Simulation summary

At the DFT-PBEsol level, the (110) β-SiZr surface (10.5 Å thick layer) shows a density of states within about 0.2 eV of the Fermi level of 0.710 states/eV per atom.
According to DFT-r2SCAN, a (100) film of SnBi (about 9 Å thick) (remark: doubtful) has a density of states within about 0.2 eV of the Fermi level of 0.457 states/eV per atom.